Calculated properties

Ga3P2As [Pmn2_1] was studied in r2SCAN, where its average volume per atom equals 21 Å³ per atom.

TaW5Nb2 [I4/mmm] was studied in r2SCAN, where its 300 K lattice-scattering resistivity in the basal plane equals 4.024 μΩ cm, its c-axis electron-phonon resistivity at 300 K equals 4.046 μΩ cm, its total EPC strength λ equals 0.204 and its average distance an electron travels between collisions at 300 K equals 22.22 nm.

TiWIr6 [P4/mmm] was studied in HSE06 (remark: doubtful: it includes the strain energy of another functional's geometry), where its E_form equals -0.7 eV per atom.

Rb2WOCl5 [I4mm] (+0.75% uniaxial strain along [001]) was studied in r2SCAN (remark: without LO-TO splitting), where its highest optical phonon frequency at Γ equals 969 cm⁻¹.

Sn6SiC [P3m1] (-0.75% biaxial strain in the (0001) plane) was studied in LAK, where its mean density of states in a window of roughly ±0.2 eV centred on EF equals 0.209 states/eV per atom.

FeNi3 [I4/mmm] was studied in SevenNet-l3i5 (machine-learned potential), where its E_form equals -0.1 eV per atom.

Within optB88-vdW, SrO3 [Aea2] is found to have an E_form of -1.8 eV per atom.

Ca2Ag2Al [Immm] was studied in r2SCAN+SOC, where its average volume per atom equals 24 Å³ per atom.

Cu2SiO4 [I-42d] was studied in PET-OMat-S (machine-learned potential) (remark: without LO-TO splitting), where its highest optical phonon frequency at Γ equals 856 cm⁻¹.

Ba2Bi2O2S3 [C2/m] ((100)-plane biaxial strain: -2.25%) was studied in optB88-vdW, where its average volume per atom equals 25 Å³ per atom.

Ba2MnTeO6 [Fm-3m] ((001)-plane biaxial strain: -1.5%) was studied in PBEsol+DMFT (remark: not the ground state), where its largest persistent d-electron local moment in the paramagnet equals 4.795 Bohr magnetons and its maximum instantaneous local moment of a d shell equals 4.816 Bohr magnetons.

Within PBEsol, MgLa2SnO6 [R-3] is found to have an E_form of -2.9 eV per atom.

BaCu2Al3 [P6/mmm] was studied in PBEsol, where its E_form equals -0.2 eV per atom.

LiAg3TiSe4 [P-43m] was studied in r2SCAN, where its average volume per atom equals 26 Å³ per atom.

Within PBEsol, ZnInAl [P4/nmm] is found to have a calculated band gap of 0.0 eV.

SnZn4Te5 [P3m1] was studied in r2SCAN, where its density ρ equals 5.389 g cm⁻³, its mean nearest-neighbour (NN) spacing equals 2.681 Å, its lattice parameter along the a axis equals 4.313 Å, its unit cell dimension c equals 38.95 Å and its average distance from the Sn site to its 4 nearest neighbors equals 3.134 Å.

YZrTe [P4/nmm] (on the lattice of ScZrTe) was studied in r2SCAN, where its mean nearest-neighbour (NN) spacing equals 2.961 Å and its average distance from the Y site to its 5 nearest neighbors equals 3.023 Å.

Cd4SnSiO8 [P2/m] was studied in LAK (remark: doubtful: it includes the strain energy of another functional's geometry), where its E_form equals -1.8 eV per atom.

Within r2SCAN, BaIrBr6 [R-3m] is found to have an average volume per atom of 30 Å³ per atom.

Within PBEsol, CuAgZnSiSe4 [I-4] is found to have a minimum optical phonon frequency ω_min at the Γ point (imaginary modes negative) of 44.42 cm⁻¹.

TaNb4 [P-1] was studied in r2SCAN, where its mean density of states in a window of roughly ±0.4 eV centred on EF equals 1.361 states/eV per atom and its Γ-point frequency of the computational cell's topmost phonon branch equals 190.9 cm⁻¹.

Hf3FeRh2 [P4/mmm] was studied in LAK (remark: doubtful: it includes the strain energy of another functional's geometry), where its E_form equals -0.6 eV per atom.

In3Ga2AlP6 [Pmm2] was studied in HSE06, where its calculated band gap equals 2.1 eV.

Measurements on Sc2O3 (Ia-3) find a density of 3.864 g/cm³ (powder, given as specific gravity). Within r2SCAN, scandium(III) oxide [R-3] is found to have a density ρ of 3.690 g cm⁻³, a mean nearest-neighbour (NN) spacing of 2.065 Å, a lattice parameter along the a axis of 5.402 Å, a unit cell dimension c of 14.73 Å and an average distance from the Sc site to its 6 nearest neighbors of 2.137 Å.

Ba2AuCu [R3m] was studied in HSE06, where its Debye temperature derived from elastic moduli equals 116.0 K.

V2Ni2PtPd [Pmm2] ((100)-plane biaxial strain: -1.5%) was studied in r2SCAN (remark: without LO-TO splitting), where its highest optical phonon frequency at Γ equals 288 cm⁻¹.

Within PET-OMAD-S (machine-learned potential), Sc2PBi [P63/mmc] is found to have an E_form of -1.2 eV per atom.

Within PBEsol+DMFT, MnFe3 [Pm-3n] is found to have a largest persistent d-electron local moment in the paramagnet of 2.551 Bohr magnetons and a maximum instantaneous local moment of a d shell of 3.090 Bohr magnetons.

Within N12, HfTi4Mn [C2/m] is found to have an E_form of -0.1 eV per atom.

Within HSE06, Hf2ZrRuN4 [P4mm] is found to have a mean density of states in a window of roughly ±0.2 eV centred on EF of 0.278 states/eV per atom.

rhombohedral Bi2Te3 [R-3m] (-1.2% uniaxial strain along [1-100]) was studied in GFN1-xTB (tight binding), where its minimum optical phonon frequency ω_min at the Γ point (imaginary modes negative) equals 45.49 cm⁻¹.

InHgF3 [Pm-3m] was studied in PET-MAD-S 1.6 (machine-learned potential), where its B0 equals 61 GPa.